Calculated properties

Within r2SCAN meta-GGA, monoclinic CuVO₂ (C2/m, #12) is found to have a net magnetic moment of 0.00 μB/atom.
Within r2SCAN meta-GGA, cubic U₃Ni₆Si₂ (Im-3m, #229) (remark: the magnetic order is undecided) is found to have a net magnetic moment of 0.00 μB/atom.
monoclinic BaCo₂O₄ (P2₁/m, #11) was studied in r²SCAN+U, where its net magnetic moment equals 0.00 μB/atom.
monoclinic Li₅CuO₃ (P2/m, #10) was studied in r²SCANh, where its net magnetic moment equals 0.00 μB/atom.
orthorhombic AgTcO(PO₄) (Pna2₁, #33) was studied in r2SCAN meta-GGA, where its net magnetic moment equals 0.00 μB/atom.
trigonal Cs₇FeO₂ (P3, #143) was studied in r2SCAN meta-GGA, where its net magnetic moment equals 0.02 μB/atom.
Within HSEsol, tetragonal LiBaInAs₂ (I-4m2, #119) is found to have a net magnetic moment of 0.00 μB/atom.
Within r2SCAN meta-GGA, orthorhombic Sc₂Mn₄SiP₂ (Amm2, #38) is found to have a net magnetic moment of 0.53 μB/atom.
tetragonal Tl₂Pt₃S₄ (P4₂/m, #84) was studied in r²SCAN+rVV10, where its net magnetic moment equals 0.00 μB/atom.
Ti9N (C2/m) was studied in r2SCAN meta-GGA, where its net magnetic moment equals 0.00 μB/atom.
Within r2SCAN meta-GGA, Pd3Pb2S2 (Pmmn) is found to have a net magnetic moment of 0.00 μB/atom.
monoclinic Co₂O₃ (Pm, #6) was studied in r²SCAN+U, where its net magnetic moment equals 0.00 μB/atom.
Within r2SCAN meta-GGA, tetragonal CaCoC (P4₂/mmc, #131) is found to have a net magnetic moment of 0.00 μB/atom.
Within r2SCAN meta-GGA, LuOF (R-3m) is found to have a net magnetic moment of 0.00 μB/atom.
Within r²SCAN+U, monoclinic Cs₃Co₃FeO₈ (P2, #3) is found to have a net magnetic moment of 0.00 μB/atom.
Within HSE06 hybrid DFT, Ca(BF4)F (I-4m2) is found to have a net magnetic moment of 0.00 μB/atom.
Within r2SCAN meta-GGA, YAu5 (F-43m) is found to have a net magnetic moment of 0.00 μB/atom.
LaTe3 (Pm-3m) was studied in DFT (PBE), where its net magnetic moment equals 0.00 μB/atom.
Within DFT (PBE), monoclinic Ta₄RhB₄ (C2/m, #12) is found to have a net magnetic moment of 0.00 μB/atom.
Within r²SCAN+rVV10, MnInO3 (Pnma) is found to have a net magnetic moment of 0.80 μB/atom.
Within r²SCAN+rVV10, tetragonal Ag₂HgSnS₄ (I-42m, #121) is found to have a net magnetic moment of 0.00 μB/atom.
rhombohedral Li₄Mg₃Hg (R3m, #160) was studied in r2SCAN meta-GGA, where its net magnetic moment equals 0.00 μB/atom.
Within r²SCAN+D4, triclinic AsO₂F (P-1, #2) is found to have a net magnetic moment of 0.00 μB/atom.
tetragonal SrZnBi₂ (I4/mmm, #139) was studied in r²SCAN+rVV10, where its net magnetic moment equals 0.00 μB/atom.